Calculations on the (100) face of tetragonal O2Sn (I-4, #82) (t_film = 10.0 Å) with DFT (LDA) yield an ionization energy of 8.27 eV. In experiments on O2Sn (P42/mnm), the ionisation energy is 7.9 eV (valence band maximum relative to vacuum).

Calculations on the (100) surface of Si2C (Imm2) (9.7 Å film) with DFT-PBE yield an ionization energy of 5.36 eV.

With HSE06@PBE, we obtain for the (11-20) face of trigonal SSe2TeZn4 (P3m1, #156) (t_film = 4.0 Å) an ionization energy of 6.60 eV.

Calculations on the (111) face of cubic PtS2 (Pa-3, #205) (t_film = 10.1 Å) with DFT (LDA) yield an ionization energy of 6.12 eV.

Calculations on the (11-20) face of rhombohedral PbSSnTe (R3m, #160) (t_film = 8.6 Å) with SCAN yield an ionization energy of 4.65 eV.

With DFT-PBE, we obtain for the (100) face of tetragonal CaO6SrTi2 (I-42m, #121) (t_film = 5.5 Å) an ionization energy of 5.58 eV.

Calculations on a sheet of monoclinic PtSSe (P2_1/m, #11) (layer number N = 1) with DFT (LDA) yield an ionization energy of 6.08 eV.

Calculations on a sheet of rhombohedral BiGeInTe4 (R3m, #160) (layer number N = 1) with HSEsol (remark: doubtful) yield an ionization energy of 5.45 eV.